First-principles data

Lu₂NiSn₆ (Cmmm) | r²SCAN | density 8.86 g/cm³ | energy above competing phases 1 meV/atom | cohesive energy 4.05 eV/atom | states at Fermi level 0.31 per eV per atom
Rb2LiFeF6 (Fm-3m) | r²SCAN+U | density 4.19 g/cm³ | energy above competing phases -7 meV/atom
RbTi₃N₄ (P6₃/mmc) | r²SCAN | density 5.12 g/cm³ | energy above competing phases 46 meV/atom | cohesive energy 5.71 eV/atom | states at Fermi level 0.32 per eV per atom
Sc₂Hf₃MoN₆ (C2/m) | r²SCAN | density 9.91 g/cm³ | energy above competing phases 13 meV/atom | cohesive energy 6.95 eV/atom | states at Fermi level 0.03 per eV per atom
Hf₃TaC₄ (Pm-3m) | r²SCAN | density 13.14 g/cm³ | energy above competing phases 18 meV/atom | states at Fermi level 0.17 per eV per atom
Hf₃C₂Te (P6₃/mmc) | r²SCAN | density 12.07 g/cm³ | energy above competing phases 44 meV/atom | cohesive energy 7.07 eV/atom | states at Fermi level 0.16 per eV per atom
Ca3Al2Si3O12 (Ia-3d) | r²SCAN | density 3.61 g/cm³ | energy above competing phases -28 meV/atom | cohesive energy 6.38 eV/atom; vs experimental value: density = 3.53 g/cm³ (grossularite (garnet))
C11b molybdenum digermanide | r²SCAN | density 8.87 g/cm³ | energy above competing phases 47 meV/atom | cohesive energy 4.55 eV/atom | states at Fermi level 0.12 per eV per atom; vs experimental value: density = 8.91 g/cm³ (β, MoSi2 type, calculated from X-ray cell)
Ni5Ir2Zn (P4/mmm) | r²SCAN | density 12.94 g/cm³ | energy above competing phases 65 meV/atom | cohesive energy 4.88 eV/atom | states at Fermi level 1.12 per eV per atom
CaHf₃N₄ (R-3m) | r²SCAN+rVV10 | density 10.81 g/cm³ | cohesive energy 7.17 eV/atom | states at Fermi level 0.188 per eV per atom
BiSbSe₂S₂ (Cmc2₁) | vdW-DF-cx | density 6.06 g/cm³
Sr₅SnSb₂ (Cmcm) | HSEsol | density 4.55 g/cm³ | energy above competing phases -1 meV/atom
RbNb2W13Bi2 (P4/nmm) | r²SCAN+rVV10 | density 13.75 g/cm³ | energy above competing phases 104 meV/atom | cohesive energy 7.14 eV/atom | states at Fermi level 0.62 per eV per atom
Na₂CuCr₂O₈ (P-1) | r²SCAN+U+rVV10 | density 3.43 g/cm³ | energy above competing phases 0 meV/atom
NaBa₂Sc₂Os₆Si₆ (I4/mmm) | r²SCAN | density 7.78 g/cm³ | cohesive energy 5.85 eV/atom | states at Fermi level 0.431 per eV per atom
SnIrBr5 (C2/m) | r²SCAN | density 4.87 g/cm³ | energy above competing phases 88 meV/atom | cohesive energy 2.98 eV/atom
La₂FeAlO₆ (R-3) | r²SCAN+U | density 6.55 g/cm³ | energy above competing phases 21 meV/atom
TlVO3 (P21/m) | r²SCAN | density 6.12 g/cm³ | energy above competing phases 13 meV/atom | cohesive energy 5.15 eV/atom; vs experimental value: TlVO3 (Pbcm): density = 6.09 g/cm³ (290 K)
MnIn₄As₅ (I-4) | r²SCAN | density 5.38 g/cm³ | energy above competing phases 79 meV/atom | cohesive energy 3.03 eV/atom | states at Fermi level 0.24 per eV per atom
TlSr₂InV₂O₁₀ (P-1) | r²SCAN | density 5.39 g/cm³ | energy above competing phases 17 meV/atom | cohesive energy 5.34 eV/atom
Nb₂Si (I4/mcm) | r²SCAN | density 7.26 g/cm³ | energy above competing phases 25 meV/atom | cohesive energy 6.47 eV/atom | states at Fermi level 0.60 per eV per atom
Ni₃AuN (P6₃/mmc) | r²SCAN | density 11.56 g/cm³ | energy above competing phases 101 meV/atom | cohesive energy 4.38 eV/atom | states at Fermi level 0.89 per eV per atom
K₂Ba₃Zr₂Nb₁₄O₂₃F₂ (I4/mmm) | r²SCAN | density 6.27 g/cm³ | cohesive energy 6.58 eV/atom | states at Fermi level 0.151 per eV per atom
Sr7Pd5Pt12 (P-43m) | r²SCAN | density 12.36 g/cm³ | energy above competing phases 27 meV/atom | cohesive energy 5.01 eV/atom | states at Fermi level 0.46 per eV per atom
Ti4Au4N3 (P4/mmm) | r²SCAN | density 11.06 g/cm³ | energy above competing phases 159 meV/atom | cohesive energy 5.29 eV/atom | states at Fermi level 0.40 per eV per atom
Sr₅Bi₂O₂ (Ima2) | r²SCAN | density 5.40 g/cm³ | energy above competing phases 60 meV/atom | cohesive energy 4.06 eV/atom
NaY₁₅In₁₅AsO₄₈ (P1) | HSE06 | density 6.38 g/cm³ | energy above competing phases 76 meV/atom
LiMgScNb₆O₁₁ (P3m1) | r²SCAN | density 5.60 g/cm³ | energy above competing phases 25 meV/atom | cohesive energy 6.58 eV/atom
RbYHf₂O₆ (P2₁/c) | r²SCAN+rVV10 | density 7.40 g/cm³ | energy above competing phases 20 meV/atom | cohesive energy 7.12 eV/atom
matlockite-type bismuthyl chloride | r²SCAN+D4 | density 7.70 g/cm³ | energy above competing phases -112 meV/atom; vs experimental value: density = 7.72 g/cm³ (bismoclite)
TlBi₇Ga₁₅IrO₃₆ (P1) | r²SCANh | density 7.44 g/cm³
Nb₇Ru₆B₈ (Pm) | r²SCAN | density 8.98 g/cm³ | energy above competing phases 91 meV/atom | cohesive energy 6.88 eV/atom | states at Fermi level 0.40 per eV per atom